Task: estimate the r2SCAN-L result for Ta4MoSe10 (Cm).
Answer: electronic density of states near the Fermi level (within about 0.4 eV) 0.543 states/eV per atom

Q: What does HISS+SOC give for an isolated sheet of GaAlSe3 (Cmc21, orthorhombic) (3-layer slab)?
A: The theoretical E_g is 3.02 eV.

Task: estimate the HSE06 result for neutral Rh(Ru) in TaRu2Rh (P4/mmm, tetragonal) (relative to the pure elements, supercell of 32 atoms) (remark: doubtful: it includes the strain energy of another functional's geometry).
Answer: formation energy -0.78 eV

Q: What does HSE06 give for P(Te) in CsAlTe2 (C2/c, monoclinic) (1 of 24 replaced)?
A: The theoretical widest band gap in the vicinity of the Fermi level is 1.577 eV, the theoretical ε(lowest unoccupied) − ε(highest occupied) is 1.262 eV, the net spin magnetic moment per cell is 1 μ_B and the highest spin magnetic moment among all atomic sites is 0.430 μ_B.

Q: What does r2SCAN+rVV10 give for a (100)-oriented In4AlAs5 surface (I-4, tetragonal) (19.0-Å-thick slab)?
A: The surface energy σ is 1.03 J/m^2.

Task: estimate the r²SCAN result for I(Se) in Al2GeSe (I-42d, tetragonal) (1 of 10 replaced).
Answer: substitution energy 2.43 eV

Q: What does PBEsol give for Mg3V2O8 (R-3m)?
A: The average volume per atom is 11.2 Å³/atom.

Task: estimate the HISS result for TiTe4 (P4/mcc, tetragonal).
Answer: average volume per atom 29.2 Å³/atom